KTh₂V₃O₁₂ (C2/c, #15)
functional: r²SCAN+U
density: 5.35 g/cm³
energy above competing phases: -30 meV/atom

AgCuIn₂Se₄ (I4̄, #82)
functional: r²SCAN+rVV10
density: 5.76 g/cm³
energy above competing phases: 4 meV/atom
cohesive energy: 3.44 eV/atom

Al₃O₃N (R3̄m, #166)
functional: DFT (r2SCAN)
density: 3.74 g/cm³
energy above competing phases: 58 meV/atom
cohesive energy: 6.21 eV/atom
experimental value: Al3O3N (cubic, Fd-3m): density 3.78 g/cm³ (calculated from lattice parameter)

Aurivillius-phase CaBi₂Ta₂O₉ (Cmc2₁, #36)
functional: DFT (r2SCAN)
density: 8.54 g/cm³
energy above competing phases: -25 meV/atom
cohesive energy: 6.02 eV/atom

Lu₂Ir₃B₆ (Cmmm, #65)
functional: DFT (r2SCAN)
density: 12.93 g/cm³
energy above competing phases: 15 meV/atom
cohesive energy: 6.81 eV/atom
states at Fermi level: 0.22 per eV per atom

CsSrI₃ (Cmcm, #63)
functional: DFT (r2SCAN)
density: 4.11 g/cm³
energy above competing phases: -11 meV/atom
cohesive energy: 3.17 eV/atom
experimental value: CsSrI3 (Cmcm): density 4.25 g/cm³ (single crystal, Eu-doped)

BiMg15Si8O32 (R-3m)
functional: r²SCAN0
density: 4.06 g/cm³
energy above competing phases: 142 meV/atom

K4OI2 (I4/mmm)
functional: DFT (r2SCAN)
density: 2.91 g/cm³
energy above competing phases: -10 meV/atom
cohesive energy: 2.77 eV/atom

cubic BaTiO₃ (Pm3̄m, #221), spin-restricted
functional: DFT (r2SCAN)
density: 6.08 g/cm³
cohesive energy: 6.45 eV/atom
experimental value: BaTiO3 (cubic, Pm-3m): density 6.02 g/cm³

orthorhombic Sb₂Se₃ (Pnma, #62)
functional: r²SCAN+rVV10
density: 5.74 g/cm³
energy above competing phases: -51 meV/atom
cohesive energy: 3.03 eV/atom
experimental value: density 5.81 g/cm³ (300 K), cohesive energy 2.82 eV per atom (heats of formation)

zeta′-Ag₂Ga
functional: DFT (r2SCAN)
density: 9.42 g/cm³
energy above competing phases: 1 meV/atom
cohesive energy: 2.87 eV/atom
states at Fermi level: 0.31 per eV per atom

LaCu₅Si₃ (Pnma, #62)
functional: DFT (r2SCAN)
density: 6.78 g/cm³
energy above competing phases: 83 meV/atom
cohesive energy: 4.47 eV/atom
states at Fermi level: 0.27 per eV per atom

Cs2Zr3Te6 (C2/m)
functional: DFT (r2SCAN)
density: 5.31 g/cm³
energy above competing phases: 14 meV/atom
cohesive energy: 4.10 eV/atom
states at Fermi level: 0.47 per eV per atom

Y₂HgTl (Fm3̄m, #225)
functional: DFT (r2SCAN)
density: 9.24 g/cm³
energy above competing phases: 8 meV/atom
cohesive energy: 3.23 eV/atom
states at Fermi level: 0.75 per eV per atom

wurtzite SiC
functional: DFT (r2SCAN)
density: 3.22 g/cm³
energy above competing phases: -295 meV/atom
cohesive energy: 6.44 eV/atom
experimental value: density 3.2 g/cm³ (2H wurtzite, single crystal, X-ray density, X-ray diffraction); SiC (phase not stated): cohesive energy 1227 kJ/mol, or 6.359 eV per atom (0 K)

InAsS (P2₁/m, #11)
functional: r²SCAN+rVV10
density: 5.65 g/cm³
energy above competing phases: 47 meV/atom
cohesive energy: 3.39 eV/atom
states at Fermi level: 0.06 per eV per atom

Ti₃₅Ta (P6̄m2, #187)
functional: DFT (r2SCAN)
density: 4.94 g/cm³
energy above competing phases: 32 meV/atom
cohesive energy: 4.75 eV/atom
states at Fermi level: 0.87 per eV per atom

Rb₁₆Hg₇PdF₃₂ (P4/mmm, #123)
functional: r²SCAN0
density: 5.16 g/cm³
energy above competing phases: 5 meV/atom

Mo16FeNi31 (Fmm2), no spin
functional: DFT (r2SCAN)
density: 9.82 g/cm³
cohesive energy: 5.00 eV/atom
states at Fermi level: 0.702 per eV per atom

B-Nb₂O₅ (C2/c, #15)
functional: DFT (r2SCAN)
density: 5.22 g/cm³
energy above competing phases: -75 meV/atom
cohesive energy: 6.76 eV/atom
experimental value: density 5.29 g/cm³ (B, X-ray); Nb2O5 (phase not stated): cohesive energy 6.85 eV per atom (atomization enthalpy at 298 K, from measured heats, thermochemical cycle)

Cr₂B₃ (Cmcm, #63)
functional: DFT (r2SCAN)
density: 5.63 g/cm³
energy above competing phases: 11 meV/atom
cohesive energy: 5.48 eV/atom
states at Fermi level: 0.45 per eV per atom
experimental value: density 5.6 g/cm³ (theoretical density)

CaPd2Si2 (I4/mmm)
functional: DFT (r2SCAN)
density: 5.91 g/cm³
energy above competing phases: -47 meV/atom
cohesive energy: 4.74 eV/atom
states at Fermi level: 0.51 per eV per atom

Cd2BeO3 (Cmc21)
functional: DFT (r2SCAN)
density: 6.47 g/cm³
energy above competing phases: 82 meV/atom
cohesive energy: 4.16 eV/atom

FeAlO(PO4) (P21/c)
functional: r²SCAN+U
density: 3.14 g/cm³
energy above competing phases: -4 meV/atom
experimental value: FeAlO(PO4) (monoclinic): density 3.14 g/cm³ (calculated from X-ray cell)

DyAsTe (Pnma, #62)
functional: optB86b-vdW
density: 8.15 g/cm³
energy above competing phases: -86 meV/atom

TlGaSe₂ (I4/mcm, #140)
functional: DFT (r2SCAN)
density: 6.72 g/cm³
energy above competing phases: 11 meV/atom
cohesive energy: 3.18 eV/atom
experimental value: density 6.72 g/cm³ (TlSe type, high-pressure form II, directly measured density)

RbLaW₂O₈ (C2/m, #12)
functional: DFT (r2SCAN)
density: 6.77 g/cm³
energy above competing phases: -27 meV/atom
cohesive energy: 6.36 eV/atom

Sr₃Ir (Cmcm, #63)
functional: r²SCAN+rVV10
density: 5.28 g/cm³
energy above competing phases: 39 meV/atom
cohesive energy: 3.50 eV/atom
states at Fermi level: 0.58 per eV per atom

BaRh₂Sn₂ (I4/mmm, #139)
functional: DFT-PBEsol
density: 8.25 g/cm³
energy above competing phases: -1 meV/atom
states at Fermi level: 0.41 per eV per atom

GdMgIn (P-62m)
functional: r²SCAN+rVV10
density: 6.40 g/cm³
energy above competing phases: -52 meV/atom
cohesive energy: 3.40 eV/atom
states at Fermi level: 0.14 per eV per atom

CaZnOS (P6₃mc, #186)
functional: r²SCAN+rVV10
density: 3.74 g/cm³
energy above competing phases: 9 meV/atom
cohesive energy: 4.57 eV/atom
experimental value: density 3.66 g/cm³ (hexagonal, calculated from lattice parameters)

ZrVGe (I4/mmm, #139)
functional: DFT-PBEsol
density: 7.23 g/cm³
energy above competing phases: 11 meV/atom
states at Fermi level: 0.53 per eV per atom